DFT results

When 4H-SiC covered by a-Si3N4 is calculated with r2SCAN with hybrid band edges (remark: a learned potential made the glass), the VBO (barrier for holes from 4H-SiC into Si3N4) is 0.378 eV. In the lab, the interface of SiC with Si3N4 shows a valence band offset of 0.6 eV (SiC's edge is the higher, film, 6H-SiC (0001) with graphene interlayer, XPS).
When 4H-SiC covered by a-Si0.7Ta0.3O1.84N0.2 is calculated with r2SCAN with hybrid band edges (remark: a learned potential made the glass), the VBO (barrier for holes from 4H-SiC into Si0.7Ta0.3O1.84N0.2) is 1.72 eV.